Computed values

Task: estimate the LDA result for TiMoN2 (P-6) (+2% strain along [11-20], no Poisson relaxation).
Answer: calculated bandgap 0.00 eV

Q: What does MACE-MPA-0 (machine-learned potential) give for Ba2TiRuO6 (P4/mmm)?
A: The lowest zone-center optical phonon frequency (negative if imaginary) is -193.1 cm-1.